First-principles data

[DFT-PBEsol] Cu2ZnSnO4 (P-3m1), -0.8% biaxial strain in the (0001) plane: strain perpendicular to the (0001) plane = 0.559 %
[DFT-PBE] GaAl₄P₃As₂ (Imm2, no. 44), +3% (001) biaxial strain: orientationally averaged effective hole mass (harmonic average) = 0.254 m0, E(ε) − E(0) = 13.70 meV atom⁻¹, mean in-plane normal stress in the tension-positive convention = 3.266 GPa
[DFT (LDA)] LaIr3 (R-3m), at 16 GPa: density of states within about 0.4 eV of the Fermi energy = 0.856 states/eV per atom
[DFT (r2SCAN)] Sc3Si2N3O4 (I-4m2): average electron effective mass = 0.72 m0
[MACE-MPA-0 (machine-learned potential)] PdBi2 (P31m): heat of formation = -0.22 eV per atom
[SevenNet-l3i5 (machine-learned potential)] DyFeCo₄ (P6̄m2, no. 187): average volume per atom = 13.9 A^3/atom
[PBE0] B2 CsCl, ε_biax = +1.5% in the (001) plane, all other strains zero: calculated electronic band gap = 6.91 eV; vs experiment: unstrained CsCl (CsCl type, Pm-3m): band gap 8.3 eV (mostly low-temperature values)
[DFT-PBEsol] TiSiO4 (P-421m): heat of formation = -2.90 eV per atom
[PET-MAD-S 1.6 (machine-learned potential)] PbAlGeH (P3m1, no. 156) (remark: doubtful: it relaxed to a cell whose proportions differ from the given one's by over 8%): heat of formation = 0.16 eV per atom
[PET-MAD-S 1.6 (machine-learned potential)] ordered In₀.₅Sc₀.₅N (P3m1, no. 156): elastic stiffness c44 = 53.83 GPa, ν_VRH = 0.340, longitudinal wave velocity of the polycrystalline aggregate = 6.121 km s⁻¹, vt (polycrystal) = 3.013 km s⁻¹, Debye temperature derived from elastic moduli = 408.7 K
[DFT (LDA)] zinc-blende AlP: average volume per atom = 20.2 A^3/atom
[DFT-PBEsol] AuAg₉InGe (Pm, no. 6), same cell size and shape as AuAg₉InSn: density of states within about 0.4 eV of the Fermi energy = 0.302 states/eV per atom
[DFT-PBE] KMo₂AgC₂ (P6̄m2, no. 187): density of states within about 0.2 eV of the Fermi energy = 0.633 states/eV per atom
[DFT-PBEsol] AuCu₂Cl₃ (Cmc2₁, no. 36): average electron effective mass = 0.49 m0
[DFT-PBE] NbRh₂ (P6₄22, no. 181), pressurized to 4.5 GPa: average volume per atom = 15.2 A^3/atom
[DFT (LDA)] ZrTiS₃Se (P3m1, no. 156), sheared by +3.6% between the [11̄00] and [0001] axes: calculated electronic band gap = 0.00 eV
[HSE06@PBE] ordered SnS₀.₅Se₀.₅, two-dimensional (2D) nanosheet: calculated electronic band gap = 1.46 eV
[DFT-PBE] TiSiC₂ (P6₃mc, no. 186), pressurized to 8 GPa: average volume per atom = 11.3 A^3/atom
[DFT-PBEsol] ordered Hf₀.₄Zr₀.₆O₂ (I4/mmm, no. 139), +2.4% (001) biaxial strain: orientationally averaged effective hole mass (harmonic average) = 0.697 m0, E(ε) − E(0) = 22.64 meV atom⁻¹, mean in-plane normal stress in the tension-positive convention = 13.99 GPa
[bond-order (force field)] ordered CdSe₀.₅Te₀.₅ (R3m, no. 160), +2% (0001) biaxial strain: E(ε) − E(0) = 6.348 meV atom⁻¹, mean in-plane normal stress in the tension-positive convention = 1.601 GPa
[MACE-MPA-0 (machine-learned potential)] Ge₆SSe₂Te₃ (C2, no. 5): lowest q = 0 optical phonon frequency ν_opt (minus sign if imaginary) = -73.95 cm-1
[DFT-PBE] rhombohedral GeTe, under uniaxial strain of +1.2% in the [0001] direction (remark: without LO-TO splitting): highest optical phonon frequency at Γ = 144 cm-1; vs experiment: unstrained GeTe (rhombohedral, R3m): highest zone-centre phonon 122 cm⁻¹ (A1 mode, Raman)
[DFT (LDA)] ordered CdSe₀.₃₇₅Te₀.₆₂₅ (Pm, no. 6), Pm ordering, 50% unlike pairs: average volume per atom = 30.8 A^3/atom
[DFT-PBE] WMoO6 (Pmma), +2% biaxial strain in the (100) plane: a-axis length = 7.522 angstrom, unit-cell edge length b = 7.689 angstrom, c-axis lattice parameter = 4.148 angstrom, mass per unit volume = 5.202 g cm⁻³, ⟨dNN⟩ = 1.829 angstrom, shortest O nearest-neighbour distance = 1.711 angstrom
[HSE06@PBE] MgZn₂SeTe₂ (Cm, no. 8): calculated electronic band gap = 1.76 eV
[DFT-PBE] wurtzite AlSb (P63mc), +1.5% shear strain between [11-20] and [0001]: E(ε) − E(0) = 0.488 meV atom⁻¹, τ = 0.343 GPa
[DFT-PBEsol] CoPt3Al6 (P3m1), +2.4% biaxial strain in the (0001) plane: average volume per atom = 15.7 A^3/atom
[PBE0@PBE] hexagonal Ge2Sb2Te5 (P-3m1), +1% uniaxial strain along [1-100]: calculated Eg^dir = 0.984 eV; vs experiment: unstrained Ge2Sb2Te5 (hexagonal, P-3m1): optical gap 0.5 eV
[TPSS] double perovskite Ba₂CaOsO₆, pressurized to 3 GPa: total magnetic moment per atom = 0.20 Bohr magnetons per atom
[DFT (r2SCAN)] Sc2PbZrO6 (Pmn21) (remark: doubtful: it includes the strain energy of another functional's geometry): heat of formation = -3.27 eV per atom
[SevenNet-0 (machine-learned potential)] Ca₂TiSnO₆ (P4/mmm, no. 123): average volume per atom = 12.6 A^3/atom
[LDA+U] BiFeO3 (P4mm), +0.8% biaxial strain in the (001) plane: orientationally averaged effective hole mass (harmonic average) = 1.986 m0, largest local magnetic moment (spin contribution) = 3.981 Bohr magnetons; vs experiment: unstrained BiFeO3 (perovskite, R3c): ordered moment 3.7 μB (for Fe, neutron diffraction)